With HSEsol, we obtain for a (100)-oriented SrCuZn3 surface in Cmcm, orthorhombic (12.0 Å film) a calculated electronic band gap of 0.00 eV.
With DFT (PBEsol), we obtain for the B_i^× defect in ZrTaSi in P4/nmm, tetragonal (24-atom cell) a density of electronic states g(E) within roughly 0.4 eV on either side of the Fermi level of 0.429 states/eV per atom.
Calculations on the Al_Co defect (next to 6 Co and 6 Fe) in Fe2Co5Pt in R3m, rhombohedral (20% Al) with DFT (PBEsol) yield a density of electronic states g(E) within roughly 0.4 eV on either side of the Fermi level of 1.112 states/eV per atom, a spin polarization near the Fermi level of -33.68 %, a net spin magnetisation per cell of 9.657 Bohr magnetons and a largest local magnetic moment (spin contribution) of 1.768 Bohr magnetons.
With BEEF-vdW, we obtain for the V_Sc^× defect (8-fold site) in Sc4Pt2PdAg in R-3m, rhombohedral (32-atom cell) a density of electronic states g(E) within roughly 0.4 eV on either side of the Fermi level of 0.715 states/eV per atom.